crystal	symmetry	system	method	remark	result
tetragonal CaPt2AlSi(100)	P4/nmm, #129	4.1 Å film	HSE12	-	calculated Eg 0.00 eV
Mg3Y3PtCuAl	P3	-	r2SCAN	-	DOS near EF (about ±0.4 eV) 0.659 states/eV per atom
monoclinic VPtS4	C2/m, #12	-	HSE06+D3(BJ)	-	maximum spin magnetic moment on a single atom 1.251 μB
rhombohedral Hf4VC5	R-3m, #166	neutral vanadium on the Hf site (site 2 of 2), 30-atom cell	r2SCAN	-	mean outward NN displacement Δr around the defect -0.080 Å; largest displacement of a host atom 0.096 Å
monoclinic CdHgZn2Te3Se	Pm, #6	-	PBEsol	-	K0 48 GPa
MgSbSe2Br	C2/m	(110) surface, 11.3 Å film	LAK	-	ionisation energy 5.92 eV
monoclinic Ti2CoCu3Al2	Pm, #6	Hg incorporated on the Al sublattice (5-fold site), 1 in 8	r2SCAN	-	DOS near EF (about ±0.4 eV) 0.643 states/eV per atom
orthorhombic NiAu5Cu6(010)	Cmmm, #65	11.7 Å film	r2SCAN+rVV10	doubtful: it includes the strain energy of another functional's geometry	surface energy γ 1.60 J m-2
Al2BAs3	I-4m2	Si substituting for B, 1 in 5	r2SCAN	-	lattice parameter a 3.837 Å; lattice parameter c 16.47 Å; doped-site bond distance d_avg, averaged over the 4 nearest neighbours 2.465 Å; lattice volume change on a per-atom basis 2.524 %
V4Fe4Ir5	I4/m	(100) surface, 14.1 Å film	PBEsol	doubtful	DOS near EF (about ±0.2 eV) 1.019 states/eV per atom; spin polarization near EF -8.64 %; maximum spin magnetic moment on a single atom 2.108 μB
triclinic La2YIn3Se4S2	P-1, #2	-	HSE06	-	calculated Eg 1.78 eV
In4AlAsSb4	Imm2	-	PBEsol	-	elastic Debye temperature θD 214.7 K